Simulation summary

- K2LiAlH6 (Fm-3m), -0.8% biaxial strain in the (001) plane: PBEsol E_strain 0.290 meV per atom, average in-plane normal stress (+ tensile, − compressive) -0.515 GPa